Formula	Symmetry	Theory	Result
SrTcBr6	No. 12	r2SCAN+rVV10	hole mass (along b) 2.2 m_e; hole mass (at 2° from [10−1]) 2.2 m_e; hole mass (at 7° from [101]) 3.7 m_e
BiSF	No. 194	r²SCAN	hole mass (in the ab plane) 1.0 m_e; hole mass (along c) 2.5 m_e
Rb3SnBr6	No. 148	r2SCAN+rVV10	hole mass (in the ab plane) 7.8 m_e; hole mass (along c) 7.5 m_e
C16H20Cl2FeMnN6O2	No. 2	r2SCAN+rVV10	hole mass (at 21° from the normal to the bc plane) 15 m_e; hole mass (at 16° from b) 43 m_e
YbP5O14	C2/c	r²SCAN	hole mass (along c) 32 m_e
TiVMo2O6	No. 146	r2SCAN+U	hole mass (in the ab plane) 7.2 m_e; hole mass (along c) 3.2 m_e
CsLi2I2Cl	Cmcm	r2SCAN+rVV10	hole mass (along c) 0.99 m_e; hole mass (along b) 1.1 m_e; hole mass (along a) 6.5 m_e
OsO(PO4)	No. 15	r²SCAN	hole mass (along c) 0.24 m_e; hole mass (along b) 9.6 m_e; hole mass (normal to the bc plane) 16 m_e